{"formula": "SnPb3C2Ge2", "sg": "Pmm2", "case": "+1.6% biaxial strain in the (001) plane, other dimensions held", "xc": "hybrid DFT (HSE06)", "average DOS within approximately ±0.2 eV of the Fermi level [states/eV per atom]": 0.216, "E_strain [meV atom⁻¹]": 5.521, "mean in-plane stress σ∥ (positive = tensile) [GPa]": 2.213}
{"formula": "CdPt3", "sg": "P4/mmm", "case": "on the lattice of Pt3Au", "xc": "DFT (LDA)", "average DOS within approximately ±0.2 eV of the Fermi level [states/eV per atom]": 1.129, "average Fermi velocity [10⁵ m/s]": 3.499}
{"formula": "Al2Hf2Mo3Ta", "sg": "C2", "case": "on the lattice of TaNb2Mo3Al2", "xc": "hybrid DFT (HSE06)", "average DOS within approximately ±0.2 eV of the Fermi level [states/eV per atom]": 0.616}
{"formula": "GeV3C3Sn", "sg": "Amm2", "xc": "hybrid DFT (HSE06)", "average DOS within approximately ±0.2 eV of the Fermi level [states/eV per atom]": 0.297}
{"formula": "B19 PtV", "case": "-1.6% uniaxial strain along [010]", "xc": "MGGAC", "average DOS within approximately ±0.2 eV of the Fermi level [states/eV per atom]": 1.006, "average Fermi velocity [10⁵ m/s]": 3.288}
{"formula": "Au2La4O", "sg": "I4/mmm", "xc": "DFT (PBEsol)", "average DOS within approximately ±0.2 eV of the Fermi level [states/eV per atom]": 0.800, "GH [GPa]": 21.85, "polycrystalline Young's modulus (Hill) [GPa]": 59.78, "elastic stiffness c11 [GPa]": 115.3, "elastic stiffness c12 [GPa]": 44.88, "elastic stiffness c13 [GPa]": 60.48}
{"formula": "CoPdPt2", "sg": "P4/mmm", "xc": "r2SCAN-L", "average DOS within approximately ±0.2 eV of the Fermi level [states/eV per atom]": 0.963, "average Fermi velocity [10⁵ m/s]": 4.225, "spin polarization near EF [%]": -42.76, "max. atomic spin moment ms [μB]": 2.066}
{"formula": "Ir5Mo", "sg": "Cmmm", "xc": "DFT (PBEsol)", "average DOS within approximately ±0.2 eV of the Fermi level [states/eV per atom]": 0.727, "GH [GPa]": 229.9, "polycrystalline Young's modulus (Hill) [GPa]": 571.4, "Poisson's ratio (Voigt–Reuss–Hill average)": 0.243, "longitudinal wave speed cL in a polycrystal [km s⁻¹]": 5.730, "polycrystalline transverse sound velocity [km s⁻¹]": 3.340}
{"formula": "MgTiCu4", "sg": "F-43m", "xc": "r2SCAN+SOC", "average DOS within approximately ±0.2 eV of the Fermi level [states/eV per atom]": 0.520}
{"formula": "F6FeNb", "sg": "Fm-3m", "case": "-1% biaxial strain in the (001) plane", "xc": "MVS", "average DOS within approximately ±0.2 eV of the Fermi level [states/eV per atom]": 0.588, "spin polarization near EF [%]": -100, "max. atomic spin moment ms [μB]": 3.807}
{"formula": "Cr3Si-type GeV3", "case": "+3.6% shear strain between [001] and [110]", "xc": "DFT (LDA)", "average DOS within approximately ±0.2 eV of the Fermi level [states/eV per atom]": 1.493, "E_strain [meV atom⁻¹]": 2.032, "shear stress component [GPa]": 2.169}
{"formula": "GeZn3Zr2", "sg": "Pmm2", "xc": "N12", "average DOS within approximately ±0.2 eV of the Fermi level [states/eV per atom]": 0.439}